crystal	symmetry	case	theory	formation energy [eV]
monoclinic YScGe$_2$O$_7$	C2	neutral O vacancy defect (site 3 of 4), 33 atoms per supercell, pure elements as reference	PBEsol	3.74